Computed values

Compound & Space group & System & Theory & Result \\
\hline
ScZr$_2$Ni$_2$ & #127 & (100) surface, 7.3 Å thin film & r2SCAN & workfunction 3.8 eV \\
ZrSn$_3$S$_6$Se$_2$ & #156 & As on the S site (AsS) (site 4 of 6), on 1 of 18 sublattice sites & HSE06+D3(BJ) & substitution energy E$_{sub}$ 2.3 eV \\